Q: What does r2SCAN on HSE06 geometries give for the (Au_Si + C_i) complex in silicon (charge 0, spin 3/2, about Cs symmetry, nucleus: Au with 5 Si at 2.48 to 2.64 Å, part of the defect, 3.57 Å from the atom with the most spin) (remark: a state with opposed spins is lower; the ground state is unsure)?
A: The Voronoi spin population of the atom is 0.279 electrons.